Computed values

At the r2SCAN+rVV10 level, BaCaAgBi in F-43m shows an average net Bader charge per Ba atom of 1.18 e, an average net Bader charge per Ca atom of 1.38 e, an average net Bader charge per Ag atom of -0.94 e and an average net Bader charge per Bi atom of -1.62 e. According to r2SCAN+rVV10, La6AlTe2 in P-62m has a volume of 32.2 Å^3/atom. At the r2SCAN meta-GGA level, CaPtIn5 in P4/mmm shows a rigidity modulus of 27.0 GPa, a tensile modulus of 70.7 GPa, a Poisson coefficient of 0.31, a volumetric mass density of 8.08 g/cm³, a bulk modulus under hydrostatic loading of 62.0 GPa and a universal elastic anisotropy (AU) of 0.31. According to r2SCAN meta-GGA, LaOTeS2 in P4/nmm has a D(EF) with spin-orbit interaction of 0.15 per eV per atom. At the r2SCAN+rVV10 level, K2Cr2TiSe6 in C2/m shows a m(Cr) of 2.90 μB and a m(Ti) of 0.08 μB. At the r2SCAN shifted to the HSE06 gap level, Rb3KTl2H6 in P-3m1 shows a static refractive index n(0) of 2.03, an ion-clamped dielectric constant of 4.14, an index of refraction at 589 nm of 2.22, a birefringence in the long-wavelength limit of 0.035, a Δn at 589 nm of 0.010 and a direct absorption edge (α = 1 μm⁻¹) of 2.85 eV. At the HSE06 hybrid DFT level, Tl2CeS2Br2 in I4/mmm shows a calculated band-gap energy of 1.64 eV. At the r2SCAN meta-GGA level, RhCuGe in P4/nmm shows a volume-normalised absorption cross-section of a small spherical particle in water over 400–700 nm of 14 μm²/μm³ and a volume-normalised absorption cross-section of a small spherical particle in water over 700–1350 nm of 3.9 μm²/μm³. According to HSE06 hybrid DFT, Ca2(SO3)2·H2O in Pbcn has a calculated Eg^dir of 6.90 eV and a calculated fundamental gap including spin–orbit effects of 6.76 eV. At the r2SCAN meta-GGA level, TiNiRuAl in F-43m shows a volume of 13.3 Å^3/atom. According to r2SCAN+U, NaBa3MoO6 in C2/c has an average volume of sodium atoms by Bader partitioning of 8.5 Å^3, an average volume of barium atoms by Bader partitioning of 23.9 Å^3, an average volume of molybdenum atoms by Bader partitioning of 9.3 Å^3 and an average volume of oxygen atoms by Bader partitioning of 15.1 Å^3. According to r2SCAN meta-GGA, V2AuGa in P4/nmm has a calculated band-gap energy of 0.00 eV.